DFT results

Task: estimate the transition-state theory on HSE06-D3(BJ)//r²SCAN+rVV10 result for MoCl5 adsorbed on a full inhibitor layer of butylphosphonic acid (bound by BuPO3H2 + OH* → PC4H10O3* + H2O; 3.4 per nm²), less one molecule per cell, on a-SiO$_2$ slab with 4.1 surface OH per nm² (1.45 nm² cell, gas at 10 Pa) (remark: not checked against measurements; one patch of a glass that a learned potential made; the slab has a lower form; with estimated vibrations).
Answer: log10 of the equilibrium fractional coverage by the intact molecule at 400 °C, ignoring reactions -0.4

Q: What does transition-state theory on HSE06-D3(BJ)//r²SCAN+rVV10 give for bis(2,4-dimethylpentadienyl)ruthenium adsorbed on a full inhibitor layer of acetic acid (bound by AcOH + NH2* → C2H3O2* + NH3; 4.3 per nm²) on amorphous Si3N4 with 4.3 NH2 and 4.3 NH per nm² (1.16 nm² cell, gas at 10 Pa) (remark: not checked against measurements; one patch of a glass that a learned potential made; the slab has a lower form; with estimated vibrations)?
A: The log10 of the equilibrium fractional coverage by the intact molecule at 250 °C, ignoring reactions is -8.5.

Task: estimate the transition-state theory on rev-vdW-DF2//r²SCAN+rVV10 result for TaCl5 adsorbed on a full inhibitor layer of aniline (bound by aniline → C6H6N* + ½ H2; 2.0 per nm²) on bare W(110) surface (1.48 nm² cell, gas at 10 Pa) (remark: not checked against measurements; the inhibitors move aside, over an unknown barrier; with estimated vibrations).
Answer: log10 of the equilibrium fractional coverage by the intact molecule at 400 °C, ignoring reactions 0.0

Q: What does transition-state theory on HSE06-D3(BJ)//r²SCAN+rVV10 give for trimethylgallium adsorbed on a full inhibitor layer of (dimethylamino)trimethylsilane (bound by SiMe3(NMe2) + H* → SiC3H9* + C2H7N; 2.7 per nm²) on amorphous Al2O3 with 7.2 OH per nm² (1.11 nm² cell, gas at 10 Pa) (remark: not checked against measurements; one patch of a glass that a learned potential made; the slab has a lower form; with estimated vibrations)?
A: The log10 of the equilibrium fractional coverage by the intact molecule at 250 °C, ignoring reactions is -6.4.

Task: estimate the transition-state theory on optB88-vdW//r²SCAN+rVV10 result for bis(ethylcyclopentadienyl)ruthenium adsorbed on a full inhibitor layer of trimethoxy(propyl)silane (bound by Si(nPr)(OMe)3 → SiC5H13O2* + CH3O*; 1.7 per nm²), less one molecule per cell, on clean (100) surface of TiN (1.78 nm² cell, gas at 10 Pa) (remark: not checked against measurements; its electronic state is in doubt; with estimated vibrations).
Answer: log10 of the equilibrium fractional coverage by the intact molecule at 250 °C, ignoring reactions -4.0

Q: What does transition-state theory on optB88-vdW//r²SCAN+rVV10 give for bis(ethylcyclopentadienyl)ruthenium adsorbed on a full inhibitor layer of 1,2,4-triazole (bound by triazole → C2H3N3*; 3.8 per nm²), less one molecule per cell, on bare Ru(0001) surface (1.57 nm² cell, gas at 10 Pa) (remark: not checked against measurements; with estimated vibrations)?
A: The log10 of the equilibrium fractional coverage by the intact molecule at 250 °C, ignoring reactions is -3.6.

Task: estimate the transition-state theory on optB88-vdW//r²SCAN+rVV10 result for bis(ethylcyclopentadienyl)ruthenium adsorbed on a full inhibitor layer of (dimethylamino)trimethylsilane (bound by SiMe3(NMe2) → SiC5H14N* + ½ H2; 2.0 per nm²) on bare Mo(110) surface (1.54 nm² cell, gas at 10 Pa) (remark: not checked against measurements; the adsorbed precursor has a lower state, perhaps behind a barrier; with estimated vibrations).
Answer: log10 of the equilibrium fractional coverage by the intact molecule at 250 °C, ignoring reactions -6.1

Q: What does transition-state theory on r²SCAN+rVV10 give for tricarbonyl(trimethylenemethane)ruthenium adsorbed on a full inhibitor layer of hexafluoroacetylacetone (enol) (bound by Hhfac → C5HO2F6* + ½ H2; 2.7 per nm²) on bare Cu(111) surface (1.48 nm² cell, gas at 10 Pa) (remark: not checked against measurements; with estimated vibrations)?
A: The log10 of the equilibrium fractional coverage by the intact molecule at 250 °C, ignoring reactions is -10.0.

Q: What does transition-state theory on optB88-vdW//r²SCAN+rVV10 give for tetrakis(dimethylamido)hafnium adsorbed on a full inhibitor layer of methanethiol (bound by MeSH + OH* → CH3S* + H2O; 3.3 per nm²), less one molecule per cell, on a-HfO$_2$ slab with 6.7 surface OH per nm² (1.19 nm² cell, gas at 10 Pa) (remark: not checked against measurements; one patch of a glass that a learned potential made; with estimated vibrations)?
A: The log10 of the equilibrium fractional coverage by the intact molecule at 250 °C, ignoring reactions is -1.8.

Q: What does transition-state theory on optB88-vdW//r²SCAN+rVV10 give for AsH3 adsorbed on bare Si(100) slab with buckled Si–Si dimers in p(2×2) periodicity (1.18 nm² cell, gas at 10 Pa) (remark: not checked against measurements)?
A: The log10 of the equilibrium fractional coverage by the intact molecule at 250 °C, ignoring reactions is -3.8.